DFT results

| Compound | Space group | System | Functional | Remark | Result |
|---|---|---|---|---|---|
| non-crystalline Si3N4 with surface concentrations [NH2] = 4.3 nm⁻² and [NH] = 4.3 nm⁻² | - | etch step (*N)3Si(NH2) + H2O(g) → (*N)2Si(NH2)(OH) + *NH (H2O breaking the Si-N back bond), at the Si that starts bonded to N at 1.73, N at 1.73, N at 1.79 and N at 1.79 Å, whose 1.79 Å bond breaks, 1.16 nm² cell | RPBE//r²SCAN+rVV10 | r2SCAN+rVV10 missed its lab check on barriers; its edge-sharing tetrahedra may be unusually reactive; one patch of a glass that a learned potential made; one site of one small amorphous model; the surface is metastable, as it has a lower form | forward barrier from the adsorbed state 1.07 eV; relative TS energy (separated reactants = 0) 0.85 eV; back-reaction barrier 1.81 eV |
| wurtzite AlN with Hf on 6.25% of the cation sites and compensating vacancies on 2.08% of the cation sites | - | (0001) film at +1% biaxial strain, one quasi-random Al44Hf3N48 cell, single domain | r²SCAN+rVV10 | not checked against measurements | piezoelectric coefficient e33 1.95 C/m2; piezoelectric coefficient e31 -0.52 C/m2; piezoelectric coefficient e15 -0.25 C/m2; thin-film piezoelectric stress constant e31,f (clamped) -1.24 C/m2 |
| am-HfO2 with a surface OH concentration of 6.7 per nm² | - | O atom (bonded to Mo, and to Hf of the surface) of intact adsorbed MoO2Cl2, coverage 0.84 per nm² | PBEsol ΔSCF on r²SCAN+rVV10 geometries | its lab check passed, but had no case like this; one small patch, and a learned potential made the glass | binding energy E_b of the oxygen 1s level with respect to the vacuum level of the surface without adsorbates (calibrated to one measured line) 535.59 eV; E_B(O 1s) − E_B(substrate O 1s) 1.08 eV |
| clean Cu(111) surface | - | reaction [C4H10O3P]* + Ru(tmm)(CO)3 → [C4H10O3P]Ru(tmm)(CO)2* + CO (Ru(tmm)(CO)3 = tricarbonyl(trimethylenemethane)ruthenium) at a full inhibitor layer of butylphosphonic acid (bound by BuPO3H2 → PC4H10O3* + ½ H2; 5.4 per nm²), less one molecule per cell,, 1.48 nm² cell | optB88-vdW//r²SCAN+rVV10 | not checked against measurements; the reference layer relaxed to a lower form | reaction energy from the separated reactants to the separated products 3.15 eV |
| gallium and tantalum co-doped HfO2, monoclinic P21/c polymorph, 12.5% and 12.5% of cation sites respectively | - | stress-free, one quasi-random Hf24Ga4Ta4O64 cell | GGA-PBEsol | not checked against measurements | tr(ε_∞)/3 5.08 |
| a-In–Ga–Zn–O with cation ratio In:Ga:Zn = 2:1:1 | - | Ga atom (with a share of the trapped electrons; neighbours O at 1.88, 1.92 and 1.98 Å; nearest metal In at 2.69 Å; 1.51 Å from the defect) at an O vacancy (charge 0; the missing O was bonded to 1 In, 1 Ga and 1 Zn; nearest metals Ga at 1.5 Å, In at 1.9 Å, Zn at 2.5 Å, Ga at 3.4 Å and Zn at 3.5 Å) | HSE06 on r²SCAN geometries | such values missed their lab check; a learned potential made the glass | ⁷¹Ga quadrupole coupling C_Q (eQV_zz/h) -21.8 MHz; asymmetry parameter η of the electric field gradient tensor 0.86 |
| freestanding Hf0.5Zr0.5O2 membrane with (110) faces and 8 cation layers, derived from the polar oIII polymorph (Pca2_1) | - | polar axis c, Hf and Zr in alternate planes, with 5 H2O taken up on each face per 37 Å² cell | LDA on r²SCAN+rVV10 geometries | not checked against measurements | relative energy ΔE taking the bulk m-phase (P21/c) and isolated H2O at 0 K as zero -418.8 meV per cation; E(parent bulk) − E(monoclinic P21/c bulk) 43.9 meV per cation |
| gas-phase reaction IrCl(CO)2 → IrCl(CO) + CO | - | - | a collision-limit estimate on CCSD(T)//PBE0-D3(BJ) | not checked against measurements; spin-orbit coupling is treated only roughly | log10 of the upper limit to the high-pressure-limit rate constant (s⁻¹) at 200 °C -10.7; log10 of the upper limit to the high-pressure-limit rate constant (s⁻¹) at 300 °C -5.8; log10 of the upper limit to the high-pressure-limit rate constant (s⁻¹) at 400 °C -2.3 |
| vacuum-separated ZrO2 (110) slab containing 8 cation layers and constructed from the monoclinic structure (space group P21/c) | - | at +3% biaxial strain, bare | HSE06 on r²SCAN+rVV10 geometries | not checked against measurements; the k-mesh can miss a band edge | ionisation potential averaged over the two faces 6.85 eV; electron affinity χ (two-surface average) 1.65 eV; calculated bandgap energy (counting any surface states) 5.2 eV |
| MgO (magnesium oxide) | #225 | Hf substituting for Mg, charge +2, atom: Mg with 6 O at 2.04 to 2.17 Å, 3.1 Å from the defect | HSE06 ΔSCF on r²SCAN geometries | such values missed their lab check, which had only other elements; the frozen core may make Mg's shifts 10 to 20% too large | Mg 2p binding energy shift with respect to the pristine bulk 0.90 eV |
| Zn-for-Ni substitution at the Σ5 (310)[001] symmetric tilt grain boundary in NiAl of CsCl type | - | substituting on the most open Ni site, one solute atom per 0.78 nm² | r²SCAN | not checked against measurements | energy of the segregated solute minus that of the solute on a substitutional site in bulk NiAl -0.45 eV |
| HfSi2 | Cmcm | jump of one host Si atom into a neighboring Si vacancy, 3.4 Å jump with fractional vector 0, -0.2, -0.5, from the 4c Si site whose nearest neighbor is Si at 2.58 Å to the 4c Si site whose nearest neighbor is Si at 2.39 Å | RPBE + a wind-force scattering model | the same calculation in r2SCAN missed its lab check; its sign is often wrong in transition metals | K (= Z*_w·ρ, j ∥ jump direction, negative along the electron flow) -51 micro-ohm cm |
| adsorbate-free Ge-terminated Si(001) surface with 2×1 periodicity | - | reaction P (adatom) + Ge (top layer) → P (top layer) + Ge (adatom) (an adatom's exchange into the top layer), 2.36 nm² cell | r²SCAN+rVV10 | - | ΔZPE‡ -0.02 eV; change in zero-point energy on reaction 0.00 eV |
| the reactant complex of the gas-phase protolysis Ni(tmeda)Cl2 + HCOOH → Ni(tmeda)(HCOO)Cl + HCl | - | triplet; tmeda: tetramethylethylenediamine | PBE0-D3(BJ)//ωB97X-D3(BJ) | not checked against measurements | enthalpy relative to the separated reactants at 298 K -61.5 kJ mol⁻¹ |
| bulk tetragonal (P4mm) BaTiO3 | - | at -1% biaxial strain in its (001) plane | r²SCAN+rVV10 | not checked against measurements | edge a of its 5-atom cell 3.926 Å; edge b of its 5-atom cell 3.926 Å; edge c of its 5-atom cell 4.118 Å |
| added Cu atom in a-TeO2 | - | charge +2, Fermi level at mid-gap, mean over cells' lowest sites | DD-PBE0 on r²SCAN geometries | not checked against measurements; a learned potential made the glass | solution energy relative to an isolated Cu atom -2.71 eV |